DFT results

* Ir3In7 (Im-3m): DFT (r2SCAN) Vzz at the Ir nucleus -13.8 ×10²¹ V/m², ηQ(Ir) 0.00, magnitude of the Ir quadrupole coupling constant 273 MHz, Ir NQR frequency ν_NQR (highest line) 136 MHz
* La2RuAu3Al4 (P-4m2): DFT (r2SCAN) Vzz at the Ru nucleus -0.73 ×10²¹ V/m²
* Sr2Pd4AuAs3 (P-4m2, #115): DFT (r2SCAN) Vzz at the Au nucleus 10.6 ×10²¹ V/m², ηQ(Au) 0.00
* La2Pd15Au2 (R-3m, #166): DFT (r2SCAN) Vzz at the Au nucleus 10.4 ×10²¹ V/m², ηQ(Au) 0.00